Calculated properties

Q: What does r2SCAN meta-GGA give for ZrTi3Si2Ge2 (space group Pm)?
A: The ΔE_f is -0.73 eV per atom.

Q: What does DFT (PBEsol) give for AgAsCa (space group P63mc, hexagonal)?
A: The ΔE_f is -0.76 eV per atom.

Q: What does HSE06+D3(BJ) give for SSeZr (space group P-3m1, trigonal)?
A: The ΔE_f is -1.70 eV per atom.

Task: estimate the SevenNet-0 (machine-learned potential) result for I4KLi2Na (space group I-42m, tetragonal).
Answer: ΔE_f -1.38 eV per atom

Task: estimate the mBEEF result for Li3P2SbSr3 (space group P-62m, hexagonal).
Answer: ΔE_f -1.07 eV per atom

Task: estimate the rMS-RPBEl result for B4HfY (space group P6/mmm, hexagonal) (1/1 SL).
Answer: ΔE_f -0.83 eV per atom

Task: estimate the HSE06 hybrid DFT result for Hf2RhTi3 (space group R-3m, rhombohedral) (remark: doubtful: it includes the strain energy of another functional's geometry).
Answer: ΔE_f -0.37 eV per atom

Task: estimate the rMS-RPBEl result for CaLi4P2 (space group R-3m, rhombohedral) (remark: doubtful: it includes the strain energy of another functional's geometry).
Answer: ΔE_f -0.85 eV per atom

Task: estimate the r2SCAN meta-GGA result for AsAuCaSr (space group F-43m, cubic).
Answer: ΔE_f -1.09 eV per atom

Q: What does DFT-LDA give for Ba2Bi2O2S3 (space group C2/m, monoclinic) (remark: doubtful: it includes the strain energy of another functional's geometry)?
A: The ΔE_f is -1.73 eV per atom.

Task: estimate the r2SCAN+D3(BJ)-ATM result for GaAl4N5 (space group Imm2).
Answer: ΔE_f -1.45 eV per atom

Task: estimate the N12 result for AlC2Nb4Zn (space group P-6m2, hexagonal).
Answer: ΔE_f -0.54 eV per atom

Task: estimate the r2SCAN meta-GGA result for CuTi4 (space group I4/mmm, tetragonal).
Answer: ΔE_f -0.04 eV per atom

Task: estimate the HSE06 hybrid DFT result for CrIr2 (space group C2/m).
Answer: ΔE_f -0.06 eV per atom

Task: estimate the r2SCAN meta-GGA result for GeLi2PbSe4 (space group I-42m, tetragonal).
Answer: ΔE_f -0.85 eV per atom

Q: What does DFT-LDA give for N6NbZr5 (space group P4/mmm, tetragonal)?
A: The ΔE_f is -2.05 eV per atom.

Q: What does rSCAN give for GaMg2 (space group P-62m, hexagonal) (remark: doubtful: it includes the strain energy of another functional's geometry)?
A: The ΔE_f is -0.16 eV per atom.
Experimentally, GaMg2 (P-62c) has a formation enthalpy of -35.1 kJ/mol, or -0.12126 eV/atom (referred to solid Mg and solid Ga).

Q: What does r2SCAN meta-GGA give for AsBaO6SrY (space group F-43m, cubic)?
A: The ΔE_f is -2.84 eV per atom.

Q: What does DFT (PBEsol) give for AsCu (space group P-3m1, trigonal)?
A: The ΔE_f is 0.13 eV per atom.

Task: estimate the MS-B86bl result for O4PtZr (space group I41md, tetragonal).
Answer: ΔE_f -1.77 eV per atom

Q: What does HSE06 hybrid DFT give for Al3InP3Sb (space group P3m1, trigonal)?
A: The ΔE_f is -0.46 eV per atom.

Task: estimate the r2SCAN+SOC result for half-Heusler MgPtSb.
Answer: ΔE_f -0.76 eV per atom

Q: What does DFT (PBEsol) give for Be5NbO6 (space group C2/m)?
A: The ΔE_f is -1.91 eV per atom.

Task: estimate the DFT (PBEsol) result for Al5AsNP2Sb (space group Cm, monoclinic).
Answer: ΔE_f -0.45 eV per atom